Computed values

Calculations on a C dangling bond (backed by three Si, a C adatom over a second-layer C) with added OH near the interface of SiO2 on the polar faces of 4H-SiC (0.4 Å into the amorphous SiO2 from interface 1, the Si face, (0001), of 4H-SiC against SiO2) with DFT-r2SCAN (remark: one site in one model; the site was built around H, so may be tight; a lower structure may be missing; the defect moves or rebonds away from this site; its depth differs with its charge; not checked against measurements) yield a free-radical OH binding energy (positive for binding), total charge +1 unchanged of 2.46 eV and a binding energy (positive if bound) relative to a free OH radical (Fermi level at the VBM of 4H-SiC) of 2.94 eV. Calculations on a Si dangling bond (backed by two Si and one Ge, a centre of the Pb family) with added OH near the interface of SiO2 on Si0.5Ge0.5(001) coherently strained to Si (0.9 Å into the Si0.5Ge0.5 from interface 1) with DFT-HSE06 (remark: one site in one model; the site was built around H, so may be tight; a lower structure may be missing; includes a wider rearrangement of the stack; not checked against measurements) yield a free-radical OH binding energy (positive for binding), total charge 0 unchanged of 4.84 eV, an energy released on binding a free OH radical, EF at the VBM of Si0.5Ge0.5 of 4.84 eV, an energy released on binding a free OH radical, Fermi level at the middle of the Si0.5Ge0.5 band gap of 4.77 eV and a binding energy of OH (positive for bound) referenced to the free OH radical, EF at the conduction-band minimum of Si0.5Ge0.5 of 4.40 eV. With DFT-HSE06, we obtain for a Ge dangling bond (backed by two O and one Ge) with added OH near the interface of GeO2 on Ge(001) (model 2) (1.2 Å into the amorphous GeO2 from interface 1) (remark: one site in one model; the site was built around H, so may be tight; a lower structure may be missing; not checked against measurements) a free-radical OH binding energy (positive for binding), total charge 0 unchanged of 4.20 eV, a binding energy (positive if bound) relative to a free OH radical, Fermi level at the VBM of Ge of 3.59 eV, an Eb (>0 bound, free OH radical reference) at midgap EF of Ge of 3.92 eV and a binding energy (positive if bound) relative to a free OH radical, Fermi level at the CBM of Ge of 3.92 eV. With HISS, we obtain for a Si dangling bond with N, N, O back bonds plus an extra OH, near the interface of Si2N2O and Si(001) (3.4 Å into the amorphous Si2N2O from interface 2) (remark: one site in one model; the site was built around H, so may be tight; a lower structure may be missing; the passivant also bonds to other atoms; not checked against measurements) a free-radical OH binding energy (positive for binding), total charge 0 unchanged of 4.86 eV, a binding energy (positive if bound) relative to a free OH radical, Fermi level at the VBM of Si of 2.87 eV, an Eb (>0 bound, free OH radical reference) at midgap EF of Si of 3.57 eV and a binding energy (positive if bound) relative to a free OH radical, Fermi level at the CBM of Si of 4.27 eV.